Computed values

r²SCAN+rVV10 run on clean Ru(10-10), reaction MoF6 → MoF5* + F*, lateral cell area: 0.92 nm² (remark: r2SCAN+rVV10's magnetism here may be an artefact) finished: dTS(Mo–F) of the bond cleaved in the reaction = 2.98 Å, lower bound on the magnitude of the imaginary vibrational frequency at the transition state = 63 cm^-1, zero-point vibrational energy (ZPVE) correction to the transition-state energy vs separated reactants = -0.02 eV